According to Buckingham (force field), the titania-II(1 0 0) surface (9.1-Å-thick slab) has a surface energy of 2.42 J m⁻². In experiments on TiO2 (rutile, P42/mnm), the mean surface energy is 2.2 J/m² (surface enthalpy).
According to r2SCAN, Zn₅SSe₃Te [Imm2] has a unit-cell parameter a of 4.041 Å, a lattice parameter b of 4.041 Å and a c-axis length of 28.38 Å.
At the PET-OMat-S (machine-learned potential) level, the MnNiS₂(101̄0) surface [R3̄m] (3.8-Å-thick slab) shows a surface energy of 0.14 J m⁻².
At the RPBE level, the Mg₂Cd₂Se₃Te(112̄0) surface [P3m1] (11.0-Å-thick slab) shows an electron affinity χ of 3.72 eV.
According to B3LYP, a neutral Y vacancy (site 3 of 3) in Y3Sc2GaN6 [P3m1] (36-atom cell) (remark: doubtful: the moment doesn't fit the electron count, so bands are partly filled on this k-mesh) has a computed widest band gap in the vicinity of the Fermi level of 1.570 eV, a computed E_LUMO − E_HOMO of 0.000 eV, a net spin magnetization integrated over the cell of 1.5 μ_B and a maximum local spin moment of 0.267 μ_B.
According to PBE, the GaAlSbBi(112̄0) surface [R3m] (9.0-Å-thick slab) has a VBM depth below vacuum of 4.41 eV.
At the PBE0@PBE level, BiSbS3 [R3m] shows a computed bandgap of 1.32 eV.
According to HSE06@PBE, an atomically thin sheet of Ga₂TeSe (remark: doubtful) has a VBM depth below vacuum of 5.84 eV.
At the r2SCAN level, the WMoN(112̄0) surface [R3m] (7.2-Å-thick slab) (remark: doubtful: it includes the strain energy of another functional's geometry) shows a surface energy of 3.10 J m⁻².
According to HSE06, an atomically thin sheet of GeBi₂Te₄ [R3m] (1-layer-thick film) (remark: doubtful) has an electron affinity χ of 4.86 eV.
At the PBE level, a neutral N-on-C antisite in Na5C3N6 [Im-3m] (28-atom cell) shows an avg. 1NN radial relaxation around the defect (+ outward, − inward) of -0.053 Å and a max. displacement of host atoms of 0.111 Å.
According to MACE-MPA-0 (machine-learned potential), the (010) surface of ZnSiS3 [Cc] (22.2 Å film) has a surface energy of 0.37 J m⁻².
According to LDA, an atomically thin sheet of PbSnS₂ [Amm2] (2 monolayers) has a computed bandgap of 0.79 eV. Experiment gives bulk PbSnS2 (Pnma) an optical gap of 1.05 eV.
According to LDA, the (11-20) surface of SiGe [R-3m] (7.9 Å film, hydrogen-capped) has an electron affinity χ of 3.60 eV.
At the HSE06@PBE level, Li₁₀PNCl₄ [Pm] shows a computed bandgap of 2.01 eV.
According to PBEsol, N substituting for O (site 2 of 3) in TiGe3O8 [C2/m] (12.5% N) has a net spin magnetization integrated over the cell of 1 μ_B.
At the HSE06@PBE level, CdZnTe₂ [Cm] shows a computed lowest direct bandgap of 1.620 eV.
According to r²SCAN+D3(BJ), a bromine atom occupying a sulfur lattice site (next to 3 Mo) in ZrMoS₄ [P6̄m2] (substitution level 1/16) has an energy of substitution of 0.74 eV.
According to PET-OMat-S+D3(BJ) (machine-learned potential), a sheet of InGaSe2 [R3m] (4 layers) has an energy of cleavage of 0.31 J m⁻².
According to vdW-DF-cx, a (1 0 0) slab of TiSi (titanium monosilicide) [Cmmm] (7.3-Å-thick slab) has a computed bandgap of 0.00 eV. Experimentally, bulk TiSi (Pnma) has a band gap of 0 eV (metallic, no gap).
At the PBEsol level, TiWPd₂Si₄ [P4/mmm] shows a unit-cell parameter a of 4.140 Å and a c-axis length of 6.451 Å.
According to PBE, InAlAsSb [Pmm2] has a unit-cell parameter a of 4.349 Å, a lattice parameter b of 4.396 Å and a c-axis length of 6.205 Å.
At the HSE03 level, HgMnO₃ [Pm3̄m] shows a maximum local spin moment of 2.599 μ_B.
At the PBEsol level, the rutile ruthenium(IV) oxide(1 0 0) surface (8.9-Å-thick slab) shows a WF of 5.65 eV. As measured, RuO2 (P42/mnm) has a work function of 5 eV (approximate, electrode).
At the PBEsol level, an aluminum atom occupying a gallium lattice site in Be₄ReGa [F4̄3m] (substitution level 1/4) shows a unit-cell parameter a of 6.167 Å, an average nearest-neighbor distance at the 16-coordinate dopant site of 2.584 Å and a relative change in mean atomic volume of -0.126 %.
According to PBEsol, a slab model of the (112̄0) surface of CoAg (approximately 8 Å thick) has a unit-cell parameter a of 4.479 Å, a lattice parameter b of 4.616 Å, an average nearest-neighbor distance ⟨d_NN⟩ of 2.434 Å and an out-of-plane distance between the outermost atoms of 7.072 Å.
At the PBEsol level, the (001) surface of rock-salt LuBi [Fm-3m] (15.3 Å film) shows a WF of 4.08 eV.
At the PBE level, the HfCoNiSi₂(1 0 0) surface [I4̄m2] (3.7-Å-thick slab) shows a DOS within ~0.2 eV of E_F of 0.626 states/eV per atom.
At the PBEsol level, the (010) surface of SnGeTe2 [Cm] (6.4 Å film) shows an electron affinity χ of 4.25 eV.
At the CHGNet 0.3.0+D3(BJ) (machine-learned potential) level, WMoO₄ [Cm] shows a lowest Γ-point phonon frequency excluding acoustic modes (imaginary reported as negative) of 80.41 cm^-1.
At the PET-OMat-S (machine-learned potential) level, TiTaAl4 [Amm2] shows a K_0 of 119 GPa.
According to PBE, a neutral hydrogen interstitial in Si₃Ge₂Sn [Imm2] (30-atom simulation cell, with respect to the elemental phases) (remark: doubtful: it includes the strain energy of another functional's geometry) has a formation enthalpy of 1.49 eV.